Formula & Symmetry & System & Functional & Remark & Result \\
\hline
vitreous Si$_2$N$_2$O & - & reaction Si-N + H2S → Si-SH + H-N of one molecule with one Si-N bond, for one 1.72 Å bond between the attacked Si (bound to 1 O, 3 N) and the leaving N (bound to 3 Si, at 87° and 122° to the bond), selected for a low-energy transition state & r2SCAN on r2SCAN+rVV10 geometries & barely checked against measurements; a learned potential made the glass; probably about 0.2 eV too low, to judge by coupled cluster on molecules; the attacked bond doesn't fully break & energy of the activated complex relative to the free gas and the bare glass 1.63 eV; energy barrier relative to the most stable pre-reaction complex at the bond 0.87 eV \\
cubic HfC (hafnium carbide) & Fm$\bar{3}$m & cadmium diffusion by exchange with a vacancy, substitutional on the C site, paired with V_C & r2SCAN & not checked against measurements; activation energies built on it missed their lab check & activation energy for migration in three dimensions 3.88 eV; highest transition-state energy among the impurity hops, referenced to the ground-state impurity–vacancy complex 2.28 eV \\
amorphous In-Ga-Zn-O (In:Ga:Zn = 1:3:6) & - & O atom (bonded to 1 In and 3 Zn; 3.18 Å from the defect) at interstitial H (charge -1; as a hydroxyl; nearest metals Zn at 2.3 Å, Zn at 2.3 Å, Zn at 2.6 Å, Zn at 2.7 Å and In at 2.8 Å) & HSE06 on r2SCAN geometries & such values missed their lab check; a learned potential made the glass; metals trap two of the electrons, and in HSE06 such forms are almost never as stable as charge +1 & ¹⁷O C_Q 2.23 MHz \\
InN (indium nitride) & - & calcium dopant on an indium site ($\mathrm{Ca_{In}}$), Δμ$_i$ = 0 for all elements, relative to the elemental phases & rev-vdW-DF2 with HSE06 band edges & an unsure finite-size correction; not checked against measurements & formation energy with the Fermi level at midgap -0.13 eV; stable charge state q at midgap E$_F$ -1 e \\
cristobalite-like GeSe$_2$ & I$\bar{4}$2d & rhodium dopant on a germanium site ($\mathrm{Rh_{Ge}}$), Δμ$_i$ = 0 for all elements, relative to the elemental phases & rev-vdW-DF2 with HSE06 band edges & not checked against measurements & formation energy with the Fermi level at midgap 1.37 eV; stable charge state q at midgap E$_F$ -1 e \\
ZrO$_2$:(La,Ta) in the polar Pca2₁ phase, on 6.25% and 6.25% of cation sites respectively & - & (001) film, in-plane biaxial strain 0%, a single quasi-random Zr$_{28}$La$_2$Ta$_2$O$_{64}$ configuration, best (lowest) unconstrained path found for reversing P in 32 f.u. & HSE06 on r2SCAN+rVV10 geometries & - & theoretical E$_{gap}$ (at the transition state) 5.28 eV \\
a Ge dangling bond (backed by two Si and one Ge) near the interface of SiO2 on relaxed Si0.5Ge0.5(001) & - & 0.5 Å into the Si0.5Ge0.5 from interface 2, total charge +1, reaction: Ge-H → bare Ge + H in a nearby bond & r2SCAN & one path at one site in one model; the products have a lower arrangement; the same calculation in HSE06 missed its lab check & E$_{FS}$ relative to neutral passivated site + hole at Si$_{0.5}$Ge$_{0.5}$ VBM 2.06 eV \\
hydroxylated (0001) slab of wurtzite ZnO (bridging OH: 5.6 nm⁻²) & - & O atom (in C5H14NOSn; bonded to H and Sn, and to Zn of the surface; donating an H bond to O) of the adsorbed product of the step O-Sn(iPr)(NMe2)2* + H2O → O-Sn(iPr)(NMe2)(OH)* + HNMe2 (earlier: Sn(iPr)(NMe2)3 binds at O-H and loses NMe2 as HNMe2), adsorption density 0.92 nm⁻² & r2SCAN ΔSCF on r2SCAN+rVV10 geometries & its lab check passed, but had no case like this; the slab has an unscreened polarization field; the product may have lower forms & relaxation contribution to the O 1s chemical shift with respect to the substrate peak 0.86 eV \\
cubic ordered Ga$_{0.25}$Al$_{0.75}$P & P$\bar{4}$3m & rhodium dopant on a gallium site ($\mathrm{Rh_{Ga}}$), ordered alloy & r2SCAN & this charge state isn't settled & net atomic charge of Rh from Bader analysis, defect charge state 0 0.06 e \\
sapphire (Al$_2$O$_3$) & - & gallium–hydrogen complex ($\mathrm{Ga_{Al}}$–$\mathrm{H_{i}}$), total spin moment of 1 μB in the -2 charge state and 0 μB in the -3 charge state, with a metastable structure in the -3 charge state & r2SCAN & the pair isn't bound at some charges; one charge would lose its carrier to a band; this method missed its lab check & (−2/−3) thermodynamic transition level above the valence band edge 7.29 eV; (−2/−3) thermodynamic transition level below the conduction band edge -0.14 eV \\
dissociation of cod* into cyclo[CCH$_2$CH$_2$CHCHCH$_2$CH$_2$CH]* and H* on Ir(100) & - & cod: 1,5-cyclooctadiene & optB88-vdW//rev-vdW-DF2 & the same calculation in rev-vdW-DF2 missed its lab check & E$_{TS}$ − E$_{IS}$, with the adsorbed reactant as initial state 0.60 eV; transition-state energy relative to the gas-phase reactant -2.12 eV \\
TiN(111)–Hf$_{0.5}$Zr$_{0.5}$O$_2$–TiN(111) sandwich structure with Hf$_{0.5}$Zr$_{0.5}$O$_2$ in the orthorhombic phase & - & O atom (bonded to 2 Hf at 2.06 to 2.10 Å, 1 La at 2.42 Å and 1 Zr at 2.50 Å; bonded to the added La; 4.2 Å into the orthorhombic Hf0.5Zr0.5O2 from the electrode's outer plane that the polarization points towards) at La on Zr's site (2.5 Å into the orthorhombic Hf0.5Zr0.5O2 from the electrode's outer plane that the polarization points towards) in a stack & r2SCAN & one small model of the interface; the stack's own moments are left out & Bader atomic charge Q$_B$(O) in the electronic ground state -1.37 e \\
aq. reaction producing HCl + SiF$_2$(OH)(SiH$_3$) from SiHF$_2$(SiH$_3$) + HOCl & - & 1 molar in pure water, molecules treated as undissociated, explicit solvent omitted & PBE0-D3(BJ)/SMD//B3LYP-D4 & checked against only a few measurements & ΔG at 25 °C -364.5 kJ mol⁻¹ \\
clean (110)-oriented AlSb surface & - & reaction CCl4(g) → CCl3* + Cl* (dissociative adsorption; CCl3 goes to the Sb atom and Cl to the Al atom) at two bonded surface atoms (bare Al and bare Sb), in-plane supercell area 1.61 nm² & ωB97M-V//r2SCAN+rVV10 & not checked against measurements & E$_{ads}$ before reaction (negative = bound) -0.49 eV; E(product) − E(separated reactants) -2.70 eV \\
bare GaN(10-10) & - & ordered monolayer of the carboxylic acid C7H6O2 (R-COOH → RCOO* + H*, R = phenyl, H* on a surface anion), 2.43 molecules per nm², 2 per cell & BEEF-vdW on rev-vdW-DF2 geometries & not checked against measurements & reaction energy per molecule relative to the uncoated surface and gas-phase molecules (negative = favorable) -3.39 eV \\
4H polytype of SiC (P6₃mc) with manganese substituted for 2.78% of its silicon atoms (1.3×10²¹ dopants per cm³) & - & ordered neutral k-site dopants, 4 C neighbors, undoped-host lattice (r2SCAN), site sym. 3m, w/o SOC & LAK on r2SCAN geometries & not checked against measurements; another form is close in energy, and other methods may prefer it & theoretical average energy of the second-lowest in-gap majority-spin Mn d state, referenced to the valence band maximum 1.72 eV; theoretical bottom of the second-lowest majority-spin Mn d level in the gap (above the valence band edge) 1.65 eV; theoretical top of the second-lowest majority-spin Mn d level in the gap (above the valence band edge) 1.80 eV; occupancy of the second-lowest-lying majority-spin Mn d gap state 0.0 %; share on Mn of the second-lowest majority-spin Mn d level in the gap 52 % \\